First-principles data

According to r²SCAN+rVV10, Hg2CdS3 in Cmc21 has a distance to the next valence band of 0.00 eV. At the r²SCAN+rVV10 level, SrCa8Bi6 in R-3 shows a distance to the next valence band of 0.44 eV. At the r2SCAN meta-GGA level, ZnSe3O9 in Cc shows a distance to the next valence band of 0.00 eV. At the r2SCAN meta-GGA level, Na2PmYF8 in I-4m2 shows a distance to the next valence band of 0.10 eV. According to r²SCAN+rVV10, Ba11Ta6S26 in P1 has a distance to the next valence band of 0.09 eV. According to r²SCAN+rVV10, ordered CaBr1.5Cl0.5 in P-3m1 has a distance to the next valence band of 0.27 eV. According to r²SCAN+rVV10, CsSnSe3 in P-1 has a distance to the next valence band of 0.25 eV. At the r²SCAN+rVV10 level, KBSe4 in C2/c shows a distance to the next valence band of 0.22 eV. At the r²SCAN+rVV10 level, MgGa2Te4 in P-42m shows a distance to the next valence band of 0.00 eV. According to r²SCAN+rVV10, Tl2Nb3Br9 in C2/m has a distance to the next valence band of 0.82 eV. At the r2SCAN meta-GGA level, RbSeO2F in P21/m shows a distance to the next valence band of 0.00 eV. At the r2SCAN meta-GGA level, RbSc3O5 in Pnma shows a distance to the next valence band of 0.00 eV. According to r2SCAN meta-GGA, calcium metagermanate (CaGeO3) in I4_1/a has a distance to the next valence band of 0.00 eV. According to r²SCAN+rVV10, Na2ZrSb2Se6 in C2/m has a distance to the next valence band of 1.04 eV. According to r2SCAN meta-GGA, Al2SnO5 in Cmcm has a distance to the next valence band of 0.00 eV. According to r²SCAN+rVV10, C16H14ClNO4 in P-1 has a distance to the next valence band of 0.00 eV. According to r2SCAN meta-GGA, Rb3Ag2CeF9 in P-3m1 has a distance to the next valence band of 0.00 eV. At the r2SCAN meta-GGA level, Sr4Al6CrO16 in I-4m2 shows a distance to the next valence band of 0.38 eV. At the r²SCAN+rVV10 level, CuAlTe2 in I-42d shows a distance to the next valence band of 0.00 eV. At the r2SCAN meta-GGA level, Li3NbS4 in I-43m shows a distance to the next valence band of 0.00 eV. According to r2SCAN meta-GGA, Mg2ScPaN4 in P2/m has a distance to the next valence band of 0.09 eV. According to r2SCAN meta-GGA, LiGeSbO5 in C2/c has a distance to the next valence band of 0.26 eV. According to r²SCAN+rVV10, ordered Rb0.5K0.5BBr4 in R-3 has a distance to the next valence band of 0.00 eV. At the r²SCAN+rVV10 level, Cs2LiCl3 in C2/c shows a distance to the next valence band of 0.00 eV. At the r2SCAN meta-GGA level, K5Mo4O14F in C2/c shows a distance to the next valence band of 0.00 eV. According to r2SCAN meta-GGA, RbSrInO3 in Cmcm has a distance to the next valence band of 0.01 eV. According to r2SCAN meta-GGA, SrSnSiS4 in P2_1/m has a distance to the next valence band of 0.00 eV. At the r²SCAN+rVV10 level, Cs5H3Br2 in C2/m shows a distance to the next valence band of 0.19 eV. At the r2SCAN meta-GGA level, Sb4O7 in P-1 shows a distance to the next valence band of 0.13 eV. According to r2SCAN meta-GGA, Ca2LaNbO6 in R3 has a distance to the next valence band of 0.02 eV. According to r²SCAN+rVV10, rock-salt barium polonide has a distance to the next valence band of 0.00 eV. According to r²SCAN+rVV10, C16H30Al2N2O2 in P-1 has a distance to the next valence band of 0.16 eV.